We ran r2SCAN+SOC on the OSU(100) surface (P4/nmm) (3.7 Å thick film) and found that its net moment is 0.6 μB per atom.
We ran LAK on HNZr (P4/nmm) and found that its median energy of the optical transitions is 5.858 eV.